According to HSE12s+SOC, MgScIr4 (space group F-43m) (uniaxial strain ε = -0.5% along [111]) has a N(E) within ~0.2 eV of EF of 0.704 states/eV per atom.
According to r²SCAN, VO2 (space group Pa-3) has an enthalpy of formation of -2.5 eV per atom. As measured, V2O4 (P21/c) has a formation enthalpy of -342 kcal/mol (298 K).
At the PET-OMat-S (machine-learned potential) level, Fe3Mo (space group Pm-3n) shows a polycrystalline shear modulus in the Voigt-Reuss-Hill approximation of 87.32 GPa, a Hill Young's modulus EH of 228.3 GPa, a c11 of 414.4 GPa, a c12 of 89.13 GPa, a c44 of 56.05 GPa and a ν (Hill average) of 0.307.
At the PET-OMAD-S (machine-learned potential) level, Pt2Ni3Al5 (space group C2/m) (under biaxial strain of -1.5% in the (001) plane) shows a volume of 13 A^3/atom.
At the r²SCAN+SOC level, Hf4C2GeZn (space group P-6m2) shows a N(E) within ~0.2 eV of EF of 0.377 states/eV per atom.
According to PET-OMat-S (machine-learned potential), Gd3Ag3Si2Ge (space group P-62m) has a polycrystalline shear modulus in the Voigt-Reuss-Hill approximation of 41.68 GPa, a Hill Young's modulus EH of 106.0 GPa, a c11 of 119.1 GPa, a c12 of 40.43 GPa, a c13 of 64.64 GPa and a c33 of 122.0 GPa.
At the GLLB-SC level, Cs2TlAlCl6 (space group Fm-3m) (+0.75% biaxial strain in the (111) plane) shows a direction-averaged hole mass mh (harmonic mean) of 1.476 m₀.
According to HSE, Co4P4Se3S (space group R3) has a calculated Eg of 1.7 eV.
At the SevenNet-0+D3(BJ) (machine-learned potential) level, WMo3S4Te4 (space group P-6m2) (shear strain of +0.75% between the [11-20] and [1-100] directions) shows a strain-induced change in total energy of 0.103 meV atom⁻¹ and a shear stress of 0.212 GPa.
According to MACE-MPA-0+D3(BJ) (machine-learned potential), CsRbLi2SnO4 (space group P-1) has a polycrystalline shear modulus in the Voigt-Reuss-Hill approximation of 20.57 GPa, a Hill Young's modulus EH of 52.31 GPa, a ν (Hill average) of 0.271, a longitudinal acoustic velocity (polycrystalline average) of 3.844 km/s, a polycrystalline shear wave velocity of 2.153 km/s and a Debye temperature from elastic wave velocities of 276.1 K.
At the PBEsol+DMFT level, NaNbS2 (space group P-6m2) shows a largest paramagnetic-state d-shell local moment at long times of 0.000 μB and a largest instantaneous d-shell magnetic moment of 1.656 μB.
At the r²SCAN level, Zn3SiGe2C3S3 (space group P31c) shows a direction-averaged hole mass mh (harmonic mean) of 0.515 m₀ and a relative energy vs. the P31m ordering with 67% heteroatomic pairs of 2.302 meV atom⁻¹.